At the r2SCAN-D4//ωB97X-D3(BJ) level, gaseous Rh(N2)⁺ (triplet, cation of: (dinitrogen)rhodium) (remark: the singlet is spin-contaminated, so the true gap is probably about twice this) shows a singlet–triplet electronic energy gap (ES − ET) of 0.48 eV. According to B2GP-PLYP-D3(BJ)//ωB97X-D3(BJ), gaseous Re(OH)3 (name: trihydroxorhenium) (remark: the singlet is spin-contaminated, so the true gap is probably about twice this) has a singlet–triplet electronic energy gap (ES − ET) of 0.42 eV. According to ωB97M-V//ωB97X-D3(BJ), gaseous W(CO)2(NH3) (name: amminedicarbonyltungsten) has a singlet–triplet electronic energy gap (ES − ET) of 0.29 eV. According to r2SCAN-D4//ωB97X-D3(BJ), gaseous OsH2 (name: osmium dihydride) (remark: the singlet is spin-contaminated, so the true gap is probably about twice this) has a singlet–triplet electronic energy gap (ES − ET) of 0.31 eV. According to B2GP-PLYP-D3(BJ)//ωB97X-D3(BJ), gaseous Mo(O)H⁺ (triplet, cation of: hydridooxomolybdenum) (remark: the singlet is spin-contaminated, so the true gap may differ much) has a singlet–triplet electronic energy gap (ES − ET) of 0.17 eV. At the ωB97M-V//ωB97X-D3(BJ) level, gaseous Rh(PH3)⁺ (triplet, cation of: (phosphine)rhodium) (remark: the singlet is spin-contaminated, so the true gap is probably about twice this) shows a singlet–triplet electronic energy gap (ES − ET) of 0.26 eV. At the B2GP-PLYP-D3(BJ)//ωB97X-D3(BJ) level, gaseous Mo(MeCp)⁺ (triplet, cation of: (methylcyclopentadienyl)molybdenum) (remark: the singlet is spin-contaminated, so the true gap is probably about twice this) shows a singlet–triplet electronic energy gap (ES − ET) of 0.31 eV. According to r2SCAN-D4//ωB97X-D3(BJ), gaseous WOBr⁻ (triplet, anion of: bromooxotungsten) (remark: the singlet is spin-contaminated, so the true gap is probably about twice this; a ground state's spin is unsure) has a singlet–triplet electronic energy gap (ES − ET) of -0.06 eV.